## SrAu2S2 (P-3m1)
r2SCAN results
density: 7.900 g/cc
mean distance to the closest neighbouring atom: 2.608 Å
lattice parameter a: 4.270 Å
mean distance between the gold site and the 4 closest atoms: 2.661 Å

## orthorhombic Zn8Se5STe2 (F222)
r2SCAN results
density: 6.220 g/cc
mean distance to the closest neighbouring atom: 2.578 Å
lattice parameter a: 7.692 Å
cell parameter along the b axis: 10.66 Å
unit-cell parameter c: 15.69 Å
mean distance between the zinc site and the 6 closest atoms: 2.726 Å